Computed values

HfMoSn2S8 (C2/m) by PBEsol+DMFT → largest lasting moment of a d shell in the paramagnet 1.178 μB, largest instantaneous moment of a d shell 2.047 μB
MgHgSn2O6 (R3) by DFT-r2SCAN → hole mass (harmonic mean over directions) 2.112 m_e